{"formula": "4H-CSi", "case": "N–P defect pair (N_i–P_C)", "xc": "r²SCAN", "trap level Et − Ev (2+/0) [eV]": 0.48}
{"formula": "AgIr2La4", "sg": "R-3m, No. 166", "xc": "r²SCAN+rVV10", "layer exfoliation energy [meV/Å²]": 49.3, "E_exfoliation [meV atom⁻¹]": 109, "exfoliation energy E_exf referenced to a more stable stacking sequence [meV/Å²]": 53.9, "monolayer DOS at EF [per eV per atom]": 0.77, "Φ_monolayer [eV]": 2.76}